| Compound | System | Method | Remark | Decadic logarithm of the reactive sticking coefficient at 300 °C in the absence of blocking by the layer |
|---|---|---|---|---|
| the reaction Ru(CH2CHCHCH2)(CO)3* → Ru(CH2CHCHCH2)(CO)2* + CO* on Ru(0001) precovered with 7.5 NH per nm² | 1.59 nm² cell | harmonic transition-state theory on rev-vdW-DF2 | this method missed its lab check on clean surfaces' barriers; the layer has a lower arrangement that the search missed; may be too fast, as any rise to the separated fragments isn't counted | 0.0 |